| Compound | Theory | Bond dissociation enthalpy at 298 K [kJ/mol] |
|---|---|---|
| gas-phase reaction Ti(iPr)(OMe)3 → Ti(OMe)3 + iPr | r2SCAN-D4//PBE0-D3(BJ) | 206.4 |